Compound; System; Method; Remark; Result
a free-standing (100) film of 8 cation layers cut from tetragonal (P42/nmc) ZrO2; indexed on a 3.6 × 3.6 × 5.2 Å cell, with 1 × (O added as a peroxide) on each face per 37 Å² cell; one-shot HSE06 on r²SCAN+rVV10 orbitals and geometries; "not checked against measurements; it may have no barrier to the lower form; rough, as the bare film leaves this phase; only metastable"; peroxide formation energy per added O, referenced to the clean slab and O2 (negative = exothermic) 1.021 eV
a free-standing (001) film of 4 cation layers cut from polar orthorhombic (Pca21) HfO2; polar axis c, 1×2 cell, with 1 × (O²⁻ added on the positive face and O²⁻ taken off on the negative face) per 52 Å² cell, faces named by its polarization as cut; PBEsol on r²SCAN+rVV10 geometries; "not checked against measurements; the film left that phase as it relaxed, and what it became depends on the search; rough, as the bare film leaves this phase"; energy of the modified slab minus that of the bare slab, per pair of charges added to the faces -0.064 eV